Simulation summary

We ran hybrid DFT (HSE06) on K₂GeH₆ [#225] and found that its calculated band gap is 1.93 eV. We ran hybrid DFT (HSE06) on TeSe₂ [#164] and found that its calculated band gap is 0.33 eV. We ran hybrid DFT (HSE06) on copper tungsten selenide [#121] and found that its calculated band gap is 1.97 eV. We ran hybrid DFT (HSE06) on wurtzite-stannite Cu2CdGeS4 [Pmn21] and found that its calculated band gap is 1.68 eV. Measurements on it find a band gap of 2.0 eV (wurtz-stannite, 300 K, average or recommended value).